Calculations on Ba2HgMoO6 (space group #225) with HSE06 yield an E_f of -2.07 eV atom⁻¹.

Calculations on Pd6Tl2B (space group Fm-3m) with r2SCAN yield an E_f of -0.31 eV atom⁻¹.